Calculations on InAl2Ga2PAs4 in Cm with PET-OMAD-S (machine-learned potential) yield an atomic volume of 23.3 Å³ per atom.
With DFT (PBEsol), we obtain for rhombohedral TiTaAuC in R3m, No. 160 an atomic volume of 14.0 Å³ per atom.